Task: estimate the DFT-PBEsol result for SrCaTi2F12 [#166] (remark: doubtful: the cell and its end members may not have kept one structure).
Answer: energy of mixing from SrTiF6 and CaTiF6 in the R-3m structure -2.033 meV/atom